layered hexagonal AlN co-doped with 12.5 cat% Zn and 12.5 cat% Si, held flat, stress-free, one quasi-random Al36Zn6Si6N48 cell | HSE06 on r²SCAN+rVV10 geometries (remark: not checked against measurements) | energy relative to the wurtzite phase 284.2 meV per formula unit
amorphous WO3 with 4.1 OH per nm² (a model of tungsten's native oxide), tetrakis(dimethylamido)hafnium adsorbed, 1.46 nm² cell | r²SCAN+rVV10 (remark: not checked against measurements; one patch of a glass that a learned potential made) | molecular adsorption energy (negative if bound) -1.95 eV